First-principles data

When SnCs$_2$BrCl$_3$I$_2$ (Fmm2, no. 42) is calculated with SCAN+rVV10 (remark: doubtful: it includes the strain energy of another functional's geometry), the ΔH$_{mix}$ relative to Cs$_2$SnBr$_4$I$_2$ (I4/mmm) and Cs$_2$SnCl$_4$I$_2$ (I4/mmm) is 2.606 meV per atom.